Sr4Sn2Bi5 (space group P-1), neutral Bi vacancy (site 3 of 3), 33-atom cell / DFT (LDA) / density of states within about 0.4 eV of the Fermi level: 0.444 states/eV per atom
PdHgRh2O6 (space group Cmmm), Cl substituting for O (2-fold site), 1 in 18 / rMS-RPBEl / density of states within about 0.4 eV of the Fermi level: 0.599 states/eV per atom
Ti2In (space group Cmcm), Ga substituting for In, 1 in 12 / r2SCAN+SOC / density of states within about 0.4 eV of the Fermi level: 0.975 states/eV per atom
V2NbMoTe8 (space group Pmm2) / hybrid DFT (HSE06) / density of states within about 0.4 eV of the Fermi level: 0.208 states/eV per atom / spin polarisation near the Fermi level: 12.59 % / largest spin moment on one atom: 1.658 μB
Y6Ga2O (space group Fm-3m) / DFT (r2SCAN) / density of states within about 0.4 eV of the Fermi level: 0.876 states/eV per atom
Cu2Sb-type MnAlGe (space group P4/nmm), Si substituting for Mn, 25% Si / hybrid DFT (HSE06) / density of states within about 0.4 eV of the Fermi level: 0.313 states/eV per atom / spin polarisation near the Fermi level: -5.34 % / net spin moment of the cell: 10.33 μB / largest spin moment on one atom: 3.868 μB
Zr₅Te₄ (space group I4/m, no. 87), tantalum at the zirconium position (12-fold site), 4% Ta substitution / hybrid DFT (HSE06) / density of states within about 0.4 eV of the Fermi level: 0.489 states/eV per atom
ordered Ge₂.₅Si₂.₅C (space group P1, no. 1), neutral germanium vacancy (site 4 of 5), 24 atoms/cell / r2SCAN+SOC / density of states within about 0.4 eV of the Fermi level: 0.186 states/eV per atom